HSE06 ΔSCF on r2SCAN+rVV10 geometries gives a surface Zr atom (bonded to 6 O, and to Cl of the adsorbate; 1.7 Å below the adsorbate-free surface's top heavy atom; one of 2 alike) beside intact adsorbed Si2Cl6 on hydroxylated monoclinic ZrO2 (-111) facet with 4.5 μ-OH groups per nm² (coverage 0.75 per nm²) (remark: its lab check passed, but had no case like this; partly dissociated, with a bond stretched by over 18%; its calibration, in a metal, may not carry over; a bond of the surface opens; less sure for a transition metal in a compound) a core-level Zr 3d5/2 binding energy (from the vacuum level of the adsorbate-free surface, calibrated to one measured line) of 186.32 eV.